DFT results

YNiSb0.257Bi0.743 in F-43m, cubic, random substitutional alloy by DFT-r2SCAN => alloy formation energy relative to the end members 0.8 meV/atom, regular solution parameter Ω 0.013 eV per shared site, crystal density 8.39 g/cm³, volume in excess of the Vegard's law prediction 0.0 %
La5RuPb3(10-10) slab in P63/mcm, hexagonal, Pb-terminated, with La beneath by DFT-r2SCAN => vacuum work function 4.11 eV
NiAl0.5Zn0.5 in Pm-3m, cubic, random substitutional alloy by DFT-r2SCAN => volume 11.7 Å^3/atom
Cd2ZnSe3 in Imm2, orthorhombic, Se on the Zn site by r2SCAN+rVV10 with HSE06 band edges (remark: further charges may be stable) => (1+/2+) double donor level above the valence band 0.22 eV, (1+/2+) double donor level below the conduction band 1.49 eV, (0/1+) donor level above the valence band 0.50 eV, donor ionization energy (0/1+) 1.21 eV, (2-/0) transition level above the valence band 1.56 eV, (2-/0) transition level below the conduction band 0.15 eV